Calculations on a silicon interstitial in dipalladium silicide (Pd2Si) (P-62m) with PBEsol + transition-state theory with r2SCAN vibrations (remark: the same calculation in r2SCAN missed its lab check on diffusion in compounds; the vibrations may not be converged with the k-points; a lower path may exist; the crystal distorts easily, so it may depend on the cell; may be far off, as the crystal is nearly unstable; an unusually large prefactor, for which the harmonic approximation is untested) yield a log10 D_defect (cm²/s) at 300 °C, in-plane (⊥ c) of -25.6.

Calculations on a Ge dangling bond (backed by two Si and one Ge) (charge -1; 1.0 Å into the Si0.5Ge0.5 from the interface; nearest its centre are Ge at 0.0 Å, Si at 2.4 Å and Si at 2.5 Å) in a stack of SiO2/relaxed Si0.5Ge0.5(001) with PBEsol on HSE06 geometries (remark: atoms' shifts narrowly missed their lab check; one small model of the interface; the alloy is an ordered stand-in) yield a defect-induced Si 2p BE shift in the initial-state approximation (one atom, 3.9 Å from the defect center) of -0.35 eV, a defect-induced O 1s BE shift in the initial-state approximation (one atom, 4.0 Å from the defect center) of -0.29 eV, a defect-induced Ge 2p BE shift in the initial-state approximation (one atom, 4.1 Å from the defect center) of -0.31 eV and a change in Si 2p binding energy on introducing the defect (initial-state model, 2-atom average at 4.1 Å from the defect centre) of -0.31 eV.